{"compound": "AgAl₂CuSe₄(102) surface", "space_group": "I4̄, #82", "method": "DFT-r2SCAN", "E_surf [J m⁻²]": 0.5}
{"compound": "Sn₂P₂Se₆ (tin hexaselenohypodiphosphate)", "space_group": "P2₁/c, #14", "system": "(021) surface", "method": "r2SCAN+rVV10", "E_surf [J m⁻²]": 0.3}